Computed values

The recoil ejection of Cl from the surface of initially clean Cu(110) with 8.4 Cl atoms added per nm² (single trajectory, Cl bonded to 3 Cu atoms of the slab and 0.41 Å lower than the highest atom, given 3.584 eV of kinetic energy along the outward normal, 0.72 nm² supercell, T = 0 K) was studied in r²SCAN molecular dynamics, where its rise of the Cl (at 13.51 fs) equals 0.58 Å, its rise of the Cl (at 25.26 fs) equals 1.02 Å, its rise of the Cl (at 42.09 fs) equals 1.55 Å, its rise of the Cl (at 63.18 fs) equals 2.08 Å and its rise of the Cl (at 84.67 fs) equals 2.51 Å.